Simulation summary

| Compound | Space group | System | Method | Remark | Result |
|---|---|---|---|---|---|
| WFePt2 | I4/mmm | (1 0 0) face, 5.7 Å film | EAM (force field) | - | E_surf 2.4 J/m^2 |
| Pt5Al | P4/mmm | (1 1 0) face, 3.9 Å film | r2SCAN | - | calculated band-gap energy 0.0 eV |
| K2Li2SnTe4 | - | (110) surface slab, about 9 Å thick (on the ordered crystal's own axes), with Se for the outermost Te | HSE06 | - | CBM depth below vacuum 3.7 eV |
| Ta3Ir3RuAl | I4/mmm | - | PBEsol | - | atomic volume 15 Å³ per atom |
| YCo4Sn2Ge4 | I-42m | (0 0 1) face, 12.5 Å film | LDA | doubtful: the average over energy may be far from the value at the Fermi level itself, and can even change the other way | density of states N(E) averaged over approximately EF ± 0.2 eV 0.628 states/eV per atom |
| Zr2Pt2GaSb | Fdd2 | Pb substituting for Sb, 1 in 4 | HSE06 | - | calculated largest Eg near the Fermi energy 1.275 eV; calculated E_LUMO − E_HOMO 0.000 eV |
| Cs3CoH6 | Fm-3m | (1 1 0) face, 9.3 Å film | HSE06 | - | calculated Eg (direct) 2.624 eV |
| Ta8Zn | - | (110) surface slab, about 14 Å thick, with Ti for the outermost Ta | PBEsol | - | mean distance to the closest neighbouring atom 2.722 Å; thickness excluding van der Waals radii 11.02 Å; substituent–host nearest-neighbor distance in the film 2.673 Å |
| Ga3AlP3As | Pmm2 | Vac_{Al}^{×} (next to 2 As and 2 P), 32-atom cell, from the pure elements | SOGGA | doubtful: it includes the strain energy of another functional's geometry | formation energy 4.2 eV |
| Pd2TeSe6 | P-31m | (11-20) face, 13.4 Å film | HSE12s | doubtful: it includes the strain energy of another functional's geometry | E_surf -0.2 J/m^2 |
| Sc3Hf2N4 | C2/m | (0 0 1) face, 13.4 Å film | r²SCAN+SOC | doubtful: it includes the strain energy of another functional's geometry | E_surf 2.1 J/m^2 |
| Ta2Si (ditantalum silicide) | I4/mcm | Ti_{Si}, 1 in 8 | HSE06 | - | ΔE_sub 3.2 eV |